Computed values

PtAl2 in Fm-3m was studied in PBEsol + defect scattering theory (remark: not checked against measurements), where its Δρ_0/Δc for excess Al incorporated as interstitial Al, c in at.%, c → 0 equals 8.46 uOhm cm.